Calculated properties

According to PBEsol, Mg7Li (No. 187) has a density of states within about 0.4 eV of the Fermi level of 0.397 states/eV per atom.
According to LDA, Ni4ZrAs2 (No. 136) has a density of states within about 0.4 eV of the Fermi level of 0.718 states/eV per atom.
At the PBEsol level, the neutral Al_Ni defect (site 1 of 2) in Al5Ni3Co2 (No. 65) (40-site supercell) shows a density of states within about 0.4 eV of the Fermi level of 0.469 states/eV per atom.
At the r2SCAN level, Sn2AuPt (No. 164) shows a density of states within about 0.4 eV of the Fermi level of 0.390 states/eV per atom.
At the PBE level, IrPtO4 (P-421m) shows a density of states within about 0.4 eV of the Fermi level of 0.545 states/eV per atom.
At the rev-vdW-DF2 level, a neutral Se vacancy (site 2 of 4) in TaMo3S4Se4 (P3m1) (36-atom cell) shows a density of states within about 0.4 eV of the Fermi level of 0.249 states/eV per atom.
At the PBEsol level, the S_F defect in Ta2F (No. 69) (1 of 12 replaced) shows a density of states within about 0.4 eV of the Fermi level of 0.658 states/eV per atom.
According to vdW-DF2, Ti2CN (No. 166) has a density of states within about 0.4 eV of the Fermi level of 0.333 states/eV per atom.
At the r2SCAN+rVV10 level, Fe2KS3 (No. 63) (remark: doubtful) shows a density of states within about 0.4 eV of the Fermi level of 0.560 states/eV per atom.
According to PBE, A15 AlMo3 has a density of states within about 0.4 eV of the Fermi level of 0.445 states/eV per atom.
According to PBE+SOC, InPd2Sr2 (No. 15) has a density of states within about 0.4 eV of the Fermi level of 0.489 states/eV per atom.
At the r2SCAN level, the Ge_Al defect (next to 6 Al, 2 Ta and 4 Ti) in Al2TaTi (No. 10) (1 of 18 replaced) shows a density of states within about 0.4 eV of the Fermi level of 0.784 states/eV per atom.
According to rev-vdW-DF2, Bi substituting for Pt (site 2 of 3) in Pt3Se4Te2 (P3m1) (1 in 12) has a density of states within about 0.4 eV of the Fermi level of 0.317 states/eV per atom.
At the rev-vdW-DF2 level, the Bi_Pt defect (site 2 of 3) in Pt3TeSe5 (No. 156) (1 of 12 replaced) shows a density of states within about 0.4 eV of the Fermi level of 0.317 states/eV per atom.
At the LDA level, OsBeMn2Ti4 (No. 123) (remark: doubtful) shows a density of states within about 0.4 eV of the Fermi level of 0.829 states/eV per atom.
At the r2SCAN level, the Ga_Ge defect in GeSb2Te4 (No. 166) (1 of 4 replaced) shows a density of states within about 0.4 eV of the Fermi level of 0.431 states/eV per atom.
At the vdW-DF level, the Si_Ga defect (site 2 of 2) in GaB2As3 (No. 156) (doped with 16.7% silicon) shows a density of states within about 0.4 eV of the Fermi level of 0.193 states/eV per atom.
According to LDA, Zn substituting for Ni in Ni (Fm-3m) (3.7% Zn) has a density of states within about 0.4 eV of the Fermi level of 1.511 states/eV per atom, a spin polarisation near the Fermi level of -55.22 %, a net spin moment of the cell of 14.59 μB and a largest spin moment on one atom of 0.600 μB.
According to r2SCAN, the Al_Ga defect in Ga2BaH2 (No. 164) (1 of 12 replaced) has a density of states within about 0.4 eV of the Fermi level of 0.054 states/eV per atom.
At the PBE level, a 2D slab of SiTe2 shows a density of states within about 0.4 eV of the Fermi level of 0.456 states/eV per atom.
According to AM05, the Ag_Ni defect (site 2 of 2) in Ni4CoSi10 (No. 71) (1 of 8 replaced) has a density of states within about 0.4 eV of the Fermi level of 0.274 states/eV per atom.
At the revTPSS level, MgCuSn (F-43m) shows a density of states within about 0.4 eV of the Fermi level of 0.324 states/eV per atom.
According to PBEsol, the Sb_Ta defect (site 4 of 4) in NbTa2N3 (No. 143) (doped with 8.33% antimony) has a density of states within about 0.4 eV of the Fermi level of 0.143 states/eV per atom.
According to PBE, Pd2SrAs2 (No. 139) has a density of states within about 0.4 eV of the Fermi level of 0.452 states/eV per atom.
At the LDA level, the Bi_W defect in WNbS2Se2 (No. 156) (1 of 4 replaced) (remark: doubtful) shows a density of states within about 0.4 eV of the Fermi level of 0.548 states/eV per atom.
At the r2SCAN level, the neutral O_i defect in NbTaCN (No. 25) (32-site supercell) shows a density of states within about 0.4 eV of the Fermi level of 0.426 states/eV per atom.
At the WC level, the Zr_Nb defect in Al2RuNb (No. 119) (doped with 12.5% zirconium) shows a density of states within about 0.4 eV of the Fermi level of 0.466 states/eV per atom.
According to PBE+D3(BJ), the Sb_S defect in VS2 (No. 164) (doped with 5.56% antimony) has a density of states within about 0.4 eV of the Fermi level of 0.608 states/eV per atom.
At the PBE level, SnSi4C3Ge2 (No. 156) shows a density of states within about 0.4 eV of the Fermi level of 0.142 states/eV per atom.
According to PBE, the As_Ge defect in Al2Y2GeSi (No. 12) (doped with 16.7% arsenic) has a density of states within about 0.4 eV of the Fermi level of 0.295 states/eV per atom.
At the LDA level, the Co_Si defect (site 2 of 5) in CSi5 (No. 156) (1 of 20 replaced) shows a density of states within about 0.4 eV of the Fermi level of 0.241 states/eV per atom.
According to LDA, the Sb_Ge defect in ordered Sn0.5Ge0.5 (No. 186) (1 of 18 replaced) (remark: doubtful) has a density of states within about 0.4 eV of the Fermi level of 0.140 states/eV per atom.